Task: estimate the RPBE ΔSCF on r2SCAN+rVV10 geometries result for a C atom (in C10H28N5Ta; bonded to 3 H and N; one of 9 alike) of reacted Ta(NMe2)5 (split into C10H28N5Ta (on Ir and O) and 2 × H (on Ir)) on Ir(111) with one fcc-bound O atom per four top-layer Ir atoms (2×2 periodicity) (at a coverage of 0.98/nm²) (remark: not checked against measurements; other products may be lower).
Answer: C 1s core-level shift with respect to C bound to 3 H and N in gaseous PDMAT after adding the adsorbate-free surface's work function 0.60 eV

Q: What does r2SCAN ΔSCF on r2SCAN+rVV10 geometries give for a C atom (in a molecule with no bond to the surface; bonded to 3 H and C) of intact adsorbed EtCOOH on SiO2 (amorphous, 4.1 surface OH per nm²) (at a coverage of 0.69/nm²) (remark: not checked against measurements; one small patch, and a learned potential made the glass; the surface is metastable, as it has a lower form)?
A: The core-level C 1s binding-energy shift (relative to C bonded to 3 H and C in gaseous EtCOOH) is -0.96 eV, the initial-state part of the C 1s shift (relative to C bonded to 3 H and C in gaseous EtCOOH) is -0.09 eV and the final-state (screening) part of the C 1s shift (relative to C bonded to 3 H and C in gaseous EtCOOH) is -0.87 eV.

Task: estimate the PBEsol ΔSCF on HSE06 geometries result for a C atom (bonded to 4 Si at 1.83 to 2.10 Å; 1.3 Å from the defect's centre; 0.7 Å into the 4H-SiC from the interface) at an O vacancy (charge 0; 0.6 Å into the amorphous SiO2 from the interface) in a stack of 4H-SiC(11-20) with an overlayer of SiO2 (remark: atoms' shifts narrowly missed their lab check; one small model of the interface).
Answer: C 1s XPS chemical shift from the mean binding energy in the defect-free 4H-SiC interior 0.04 eV, initial-state contribution to the C 1s core-level shift relative to the mean line position inside defect-free 4H-SiC 0.03 eV and final-state contribution to the C 1s core-level shift relative to the mean line inside defect-free 4H-SiC 0.01 eV

Q: What does RPBE ΔSCF on r2SCAN+rVV10 geometries give for a C atom (bonded to H and 2 N) of intact adsorbed 1,2,4-triazole on pristine Mo(110) (at a coverage of 0.89/nm²) (remark: not checked against measurements)?
A: The core-level C 1s binding-energy shift (relative to C bonded to H and 2 N in gaseous triazole, 1.32 and 1.36 Å from its heavy neighbours, after adding the adsorbate-free surface's work function) is -1.80 eV.

Task: estimate the HSE06 ΔSCF on r2SCAN+rVV10 geometries result for a C atom (bonded to 4 F) of intact adsorbed CF4 on clean monoclinic HfO2(-111) slab (at a coverage of 0.76/nm²) (remark: not checked against measurements; less sure, as electrons probably drifted into a level that the hole pulls down).
Answer: C 1s XPS peak shift in binding energy, referenced to C with 4 bonded F neighbours in CF4 vapour -0.37 eV

Task: estimate the PBEsol ΔSCF on r2SCAN+rVV10 geometries result for a C atom (bonded to 3 H and Si; one of 3 alike) of intact adsorbed SiMe3Cl on clean C54-TiSi2(001) slab (at a coverage of 0.64/nm²) (remark: not checked against measurements; the thin slab distorts; the surface is metastable, as it has a lower form; at best metastable, as a reacted form is lower; a charge-transfer final state, so the main line may lie higher).
Answer: C 1s core-level shift (CLS) referenced to C with 3 H and one Si as neighbors in the free chlorotrimethylsilane molecule, with the adsorbate-free substrate's work function added -0.48 eV

Q: What does r2SCAN ΔSCF on r2SCAN+rVV10 geometries give for a C atom (in C2H5Zn; bonded to 3 H and C) of reacted ZnEt2 (split into C2H5Zn (on Ni and Si) and C2H5 (on Si)) on clean NiSi(010) (Pnma setting, b the shortest axis) (at a coverage of 0.44/nm²) (remark: not checked against measurements; the thin slab distorts; the surface is metastable, as it has a lower form; other products may be lower)?
A: The C 1s binding energy shift relative to C bonded to 3 H and C in gas-phase diethylzinc, after adding the work function of the adsorbate-free surface is -1.45 eV, the initial-state part of the C 1s shift (relative to C bonded to 3 H and C in gaseous ZnEt2, after adding the adsorbate-free surface's work function) is 0.64 eV and the final-state (screening) part of the C 1s shift (relative to C bonded to 3 H and C in gaseous ZnEt2, after adding the adsorbate-free surface's work function) is -2.09 eV.

Task: estimate the HSE06 ΔSCF on r2SCAN+rVV10 geometries result for a C atom (bonded to 3 H and Si; one of 3 alike) of intact adsorbed SiMe3Cl on bare β-Si3N4(0001) (coverage 0.67 per nm²) (remark: not checked against measurements; the surface is metastable, as it has a lower form; at best metastable, as a reacted form is lower).
Answer: ΔEB(C 1s) relative to C bound to one Si and 3 H in gaseous (CH3)3SiCl 0.45 eV